DFT results

Formula, Symmetry, Case, Theory, Result, measured
GaInNAs, No. 156, "(11-20)-oriented surface, 3.6 Å slab", DFT-PBEsol, ionization potential 5.2 eV, -
rutile TiO2, -, "(1 0 1)-oriented surface, 10.0 Å slab", DFT-PBE, surface energy γ 0.9 J/m^2, "TiO2 (rutile, P42/mnm): mean surface energy 2.2 J/m² (surface enthalpy)"
epsilon-TiO, -, "(10-10)-oriented surface, 16.0 Å slab", DFT (LDA), density of states within about 0.2 eV of the Fermi energy 0.476 states/eV per atom, -
AlSe, No. 12, "two-dimensional crystal, 3-layer slab", DFT (LDA), m_h* (harmonic average over directions) 1.096 m_0, -